| formula | space group | system | theory | remark | energy of formation [eV] |
|---|---|---|---|---|---|
| GeSi3 | R3m | neutral point defect V_{Si} (next to 1 Ge and 3 Si), 28-atom supercell, Ge-rich conditions | DFT-PBEsol | - | 3.52 |
| SiGe3N4O2 | P1 | neutral point defect O_{i}, relative to the pure elements, supercell of 30 atoms | DFT-PBE | doubtful: it includes the strain energy of another functional's geometry | 1.15 |
| GaAl5P3As3 | P3m1 | neutral point defect P_{Ga}, relative to the pure elements, supercell of 48 atoms | PBEsol+D3(BJ) | doubtful: it includes the strain energy of another functional's geometry | 2.41 |
| rutile GeO2 | P4_2/mnm | neutral point defect V_{Ge}, 24-atom supercell, Ge-rich conditions | DFT-PBE | - | 10.87 |
| Si5C4Ge | Cm | neutral point defect V_{Si} (site 4 of 5), relative to the pure elements, supercell of 30 atoms | DFT-PBEsol | - | 4.51 |
| WMoSe4 | P-6m2 | neutral point defect Se_{i}, relative to the pure elements, supercell of 24 atoms | DFT-PBE | doubtful: it includes the strain energy of another functional's geometry | 3.52 |
| hexagonal ReB2 | P63/mmc | neutral B vacancy, 54-atom cell, Re-rich | DFT-r2SCAN | - | 2.67 |
| Ge3Si3N8 | Imm2 | neutral point defect V_{N} (site 3 of 4), relative to the pure elements, supercell of 28 atoms | DFT-PBE | - | 3.94 |
| W2SSe3 | P3m1 | neutral point defect V_{Se} (site 1 of 3), relative to the pure elements, supercell of 24 atoms | r2SCAN+D3(BJ) | - | 3.17 |
| In3GaSe4 | P3m1 | neutral H interstitial, 32-atom cell, from the pure elements | SevenNet-0 (machine-learned potential) | doubtful: it includes the strain energy of another functional's geometry | 0.71 |
| MoRe3S4Te4 | R3m | neutral Re interstitial, 48-atom cell, from the pure elements | DFT-r2SCAN | - | 3.62 |
| B20 CoSi | P213 | neutral Si vacancy, 32-atom cell, Si-rich | MACE-MPA-0 (machine-learned potential) | - | 1.86 |
| Ge3N4 | I-43d | neutral point defect F_{i}, 28-atom supercell, Ge-rich conditions | PBE+D3(BJ) | doubtful: it includes the strain energy of another functional's geometry | 1.35 |
| WZrS3Se | P3m1 | neutral Zr-on-W antisite, 24-atom cell, from the pure elements | PET-OMAD-S (machine-learned potential) | doubtful: it includes the strain energy of another functional's geometry | -1.89 |
| Fe3N | P6_322 | neutral point defect N_{i}, 24-atom supercell, Fe-rich conditions | DFT-PBE | - | 0.55 |
| PdSeS | Pca21 | neutral Pd vacancy, 24-atom cell, from the pure elements | DFT-PBE | doubtful: it includes the strain energy of another functional's geometry | 1.26 |